Calculated properties

## WH⁺ formation from gas-phase WHF (e⁻ + WHF → WH⁺ + F + 2e⁻)
PBE0-D3(BJ)//ωB97X-D3(BJ) results
remark: not checked against measurements
thermodynamic energy threshold E_thr at 0 K: 13.61 eV

## splitting of Ni(PF3)4* into Ni(PF3)3* + PF3* on the mixed nickel/silicon-terminated NiSi(111) surface
optB88-vdW//rev-vdW-DF2 results
remark: the same calculation in rev-vdW-DF2 missed its lab check
forward barrier E_a,fwd, referenced to the adsorbed reactant: 0.91 eV
E_TS relative to the gas-phase reactant: 0.18 eV

## monoclinic P21/c Hf0.25Zr0.75O2 with uncompensated V_O on 4.69% of the O sites, stress-free, one quasi-random Zr24Hf8O61 cell
DFT-PBEsol results
remark: not checked against measurements
energy referenced to the polar Pca21 structure: -42.9 meV per formula unit

## bare tungsten(110), reaction Mo(NMe2)4 → C8H23MoN4* + H* (by C-H scission; Mo(NMe2)4 = tetrakis(dimethylamido)molybdenum) at a full inhibitor layer of acetic acid (bound by AcOH → C2H3O2* + ½ H2; 7.4 per nm²), less one molecule per cell,, 1.48 nm² cell
optB88-vdW//r²SCAN+rVV10 results
remark: not checked against measurements; a product has no bond to the surface, and might desorb; the inhibitors move aside, over an unknown barrier
energy change of reaction from isolated reactants to adsorbed products: 0.37 eV

## wurtzite GaN (P63mc), Pt_i, in its lowest form at each charge
DFT-r2SCAN results
remark: not checked against measurements
relaxation volume at charge +1, Fermi level at the top of the valence band: 23.5 Å3
relaxation volume for q = +1, E_F at the CBM: 29.2 Å3
∂E^f/∂ε_biax, (001) plane, tensile ε > 0, q = +1, E_F = VBM: -478 meV/%
rate of change of the formation energy with uniaxial-stress tensile strain along [100], q = +1, Fermi energy at the valence band edge, lowest value over orientations: -187 meV/%
upper limit over orientations of the formation energy vs. tensile strain slope, uniaxial stress along [100], charge +1, Fermi energy at the valence band edge: -109 meV/%

## wurtzite AlN doped with 50% Sc on the cation sites, (0001) film at -2% biaxial strain, one quasi-random Al24Sc24N48 cell, single domain
r²SCAN+rVV10 results
remark: not checked against measurements
effective thin-film piezoelectric coefficient d33,f (substrate-clamped, along the surface normal): 17.39 pm/V

## Pt(111)/amorphous SiO2/Pt(111) MIM structure, interface 1
DFT-r2SCAN results
remark: one small model of the interface
metal gate/oxide interface bond density for Pt-O bonds: 4.0 per nm²
average length of interfacial Pt-O bonds between electrode and oxide: 2.17 Å
metal gate/oxide interface bond density for Pt-Si bonds: 2.0 per nm²
average length of interfacial Pt-Si bonds between electrode and oxide: 2.31 Å

## monoclinic HfO2 (P21/c), Mg_Hf, net spin 1 μB at charge +1 and 0 μB at charge 0
DFT-HSE06 results
remark: the same atoms are lower as another defect; such energies were too low in their lab check
E_em for electron capture at q = +1 (vertical, if radiative): 3.62 eV

## the gas-phase protolysis TiCl4 + (CH3)3CNH2 → Ti((CH3)3CNH)Cl3 + HCl
PBE0-D3(BJ)//ωB97X-D3(BJ) results
remark: the same calculation in ωB97M-V missed its lab check on transition metals' reaction enthalpies
enthalpy change from reactants to products at 298 K: 35.1 kJ mol⁻¹

## the gas-phase dissociative ionization e⁻ + SnH2Et → SnH2 + C2H5⁺ + 2 e⁻
B2GP-PLYP-D3(BJ)//ωB97X-D3(BJ) results
remark: not checked against measurements
thermodynamic energy threshold E_thr at 0 K: 9.61 eV

## In2O3 with an amorphous structure, O atom (bonded to 4 In at 2.10 to 2.33 Å), defect-free, quenched sample 3
HSE06 on r²SCAN geometries results
remark: such values missed their lab check; a learned potential made the glass
¹⁷O NMR quadrupolar coupling parameter C_Q: 2.74 MHz

## the aqueous cleavage of the Si-Cl bond of SiH3-Cl by F⁻, 3 further explicit waters, etchant at 1 mol/L, associative path
DLPNO-CCSD(T)/CBS//B3LYP-D4 plus ωB97M-V/SMD solvation results
remark: this method missed its lab check; the change with temperature is unreliable; rough, as its top isn't a saddle
log10(k_Eyring/s⁻¹) per bond at 80 °C with 1 mol/L etchant: 7.1

## amorphous InGaZnO4 quenched at 3 K/ps, Zn atom (bonded to 4 O; 3.06 Å from the defect) at an O vacancy holding one H (charge -1; as H on metal; the missing O was bonded to 1 Ga and 3 Zn; nearest metals Zn at 2.0 Å, Ga at 2.0 Å, In at 2.1 Å, Zn at 2.8 Å and Ga at 2.9 Å)
HSE06 on r²SCAN geometries results
remark: such values missed their lab check; a learned potential made the glass; metals trap two of the electrons, and in HSE06 such forms are almost never as stable as charge +1
C_Q (e²qQ/h) of ⁶⁷Zn: 17.2 MHz

## gas-phase reaction BH2N(C(CH3)(NCH(CH3)2))(CH(CH3)2) → CH3CH(CH3)NC(CH3)NC(CH3)CH3 + BH3
optB88-vdW//PBE0-D3(BJ) results
remark: not checked against measurements
molar enthalpy of reaction at 298 K: 228.6 kJ mol⁻¹

## beta-Si3N4 (P63/m), 2c (on the threefold axis) N site
DFT-r2SCAN results
N-Si bond length (3 nearest Si atoms): 1.73 Å
force constant k of the N–Si stretch (3 nearest Si atoms): 16.2 eV/Å²

## CCHCHC(C)O(a) → CCHCHCO(a) + C(a) on the iridium (211) surface
rev-vdW-DF2 results
remark: the barrier may be far too high, as the path may not begin at the reactant's lowest pose
transition-state C–C bond length for the bond being broken: 1.90 Å
magnitude of the imaginary frequency at the transition state in the rigid-slab approximation: 340 1/cm
net atomic Bader charges summed over the adsorbate in the transition state: -0.79 e
ZPE correction to the forward barrier: -0.04 eV

## Ge-doped rutile TiO2 (1 Ge replacing Ti in 8 formula units), (110) film at 0% biaxial strain, space group C2/m
DFT (LDA) results
remark: not checked against measurements; for one orientation of the dopants
ΔE_strain relative to the unstrained structure: 0.0 meV per formula unit
mean in-plane stress (positive for tension): 0.0 GPa

## fcc Ag Σ29(423)/[11-2] symmetric tilt boundary
DFT-r2SCAN results
largest interstitial site radius, taken to the nearest atomic centre rather than the atom's surface: 2.34 Å

## GaN (wurtzite), Mg content 25% and Mo content 8.33% of cation sites, stress-free, one quasi-random Ga32Mg12Mo4N48 cell
DFT (LDA) results
remark: not checked against measurements
unit-cell edge length a: 3.224 Å
lattice constant c: 5.172 Å

## slab model of the orthorhombic Pca21 HfO2 (001) surface (free-standing, 6 cation layers), polar axis c, 1×2 cell, with 2 × (OH⁻ added on the positive face and H⁺ added on the negative face), doped with 1 Al for Hf and 1 F for O per 52 Å² cell, dopants in the middle layers
LDA on r²SCAN+rVV10 geometries results
remark: not checked against measurements
solution energy (taking up corundum and HF and giving off monoclinic HfO2 and H2O): 0.015 eV per Al

## splitting of adsorbed CH2CH into adsorbed C2H2 and one hydrogen adatom on the silicon-terminated (10-11) plane of hexagonal MoSi2
harmonic transition-state theory on RPBE//rev-vdW-DF2 results
remark: the saddle has no imaginary mode on a rigid slab; the barrier may be too low, as DFT didn't follow the whole path
base-10 logarithm of the forward reaction rate constant in s⁻¹ at 200 °C: 4.6
base-10 logarithm of the forward reaction rate constant in s⁻¹ at 300 °C: 6.1
base-10 logarithm of the forward reaction rate constant in s⁻¹ at 400 °C: 7.1
log10 of the reverse rate constant in s⁻¹ at 300 °C, per site at unit coverages: 4.4

## a-SiO2 with OH coverage of 4.1 nm⁻², C atom (in a molecule with no bond to the surface; bonded to H, 2 C and Zr; one of 5 alike) of intact adsorbed ZrCp(NMe2)3, coverage 0.69 per nm²
HSE06 ΔSCF on r²SCAN+rVV10 geometries results
remark: not checked against measurements; one small patch, and a learned potential made the glass; the surface is metastable, as it has a lower form; at best metastable, as a reacted form is lower
core-level C 1s binding-energy shift (relative to C bonded to H, 2 C and Zr in gaseous ZrCp(NMe2)3): 0.69 eV

## HfZrO4 (Pc), Cu on Hf's site, polar orthorhombic phase, Hf and Zr in alternate (001) planes, charge -1, spin 1, about C1 symmetry, nucleus: Zr with 7 O at 2.04 to 2.28 Å, 3.5 Å from the atom with the most spin
PBEsol on HSE06 geometries results
spin density integrated over the atom's Voronoi cell: 0.006 electrons

## gaseous YOF⁺, doublet, cation of: fluorooxoyttrium
ωB97X-D3(BJ) results
ZPE correction: 0.090 eV

## gaseous AlMe2F, name: fluorodimethylaluminium
ωB97M-V without VV10//ωB97X-D3(BJ) results
remark: not checked against measurements
rotationally averaged electronic polarisability in the static limit: 7.52 Å3

## the gas-phase dissociative electron attachment e⁻ + GeHI3 → GeI3⁻ + H
PBE0-D3(BJ)//ωB97X-D3(BJ) results
remark: not checked against measurements
thermodynamic energy threshold E_thr at 0 K: -0.87 eV

## Mo(NH)Br2* → MoBr2* + NH* on the Mo/N-terminated β-Mo2N(001) surface
rev-vdW-DF2 results
remark: the saddle has no imaginary mode on a rigid slab
stretched Mo-N bond length in the TS geometry (bond breaking): 2.74 Å
net atomic Bader charges summed over the adsorbate in the transition state: -1.13 e
ZPE correction to the forward barrier: -0.05 eV

## Lu-Nb co-doped m-ZrO2 (P21/c), 6.25 cat% Lu and 6.25 cat% Nb, stress-free, one quasi-random Zr28Lu2Nb2O64 cell
DFT-PBEsol results
remark: not checked against measurements
tr(ε_∞)/3: 5.37

## P21/c monoclinic phase of ZrO2 with Sm dopants at 12.5% of cation sites and charge-neutralizing O vacancies at 3.12% of sites, stress-free, one quasi-random Zr28Sm4O62 cell
r²SCAN+rVV10 results
remark: not checked against measurements; 4f levels left out
computed electronic band gap (counting any defect levels): 4.01 eV

## zirconium silicide (ZrSi2) (Cmcm), W_Si, the 4c Si site whose nearest neighbor is Si at 2.60 Å
DFT-PBEsol results
remark: not checked against measurements
E_f − E_f,min for W sites, Zr-rich limit bounded by zero native defect formation energy: 0.51 eV
E_f − E_f,min for W sites, Si-rich limit bounded by zero native defect formation energy: 4.64 eV
formation energy relative to the most stable W site, at the midpoint of the chemical potential range: 1.91 eV

## reaction CHC* → CH* + C* on Co/Si-terminated CoSi(100) precovered with 12.8 Si per nm², 1.17 nm² cell
harmonic transition-state theory on optB88-vdW//rev-vdW-DF2 results
remark: the same calculation in rev-vdW-DF2 missed its lab check on clean surfaces' barriers; the surface itself rearranges; the barrier may be too high, as the path starts above the reactants' lowest state; the products may have a lower form, or attract
log10 of the reverse rate constant in s⁻¹ at 300 °C, per site at unit coverages: 6.2

## the aqueous half-reaction [MoF4(H2O)2] + e⁻ ⇌ [MoF4(H2O)2]⁻
ωB97M-V/C-PCM//B3LYP-D4 with no outer waters and a literature proton hydration energy results
remark: the same calculation in ωB97M-V/SMD missed its lab check; a structure keeps a stray imaginary mode
standard-state reduction potential referenced to SHE: -0.08 V